monoclinic ZrO2 (P21/c, monoclinic), complex formed by nitrogen incorporated on the oxygen sublattice and scandium incorporated on the zirconium sublattice, charge +1, spin 1/2, on the O site with 3 Zr at a mean 2.09 Å, about C1 symmetry, nucleus: Zr with 7 O at 2.08 to 2.28 Å, 3.14 Å from the atom with the most spin by DD-PBE0 on HSE06 geometries (remark: the isotropic part is numerically unsure by about 3 MHz; the isotropic part lacks core polarization) → ⁹¹Zr isotropic hyperfine coupling constant -13.9 MHz